First-principles data

formula & space group & case & method & total energy with respect to the diamond structure [meV per atom] \\
\hline
Si & Ia-3 & - & PBEsol & 120.2 \\
Sn (elemental tin) & P6$_3$/mmc, no. 194 & - & PET-OMat-S (machine-learned potential) & 0.240 \\
C (carbon) & R$\bar{3}$m, no. 166 & R$\bar{3}$m (form 2) before relaxation & rev-vdW-DF2 & -36.38 \\
Ge (germanium) & Cmcm, no. 63 & - & PBEsol & 88.78 \\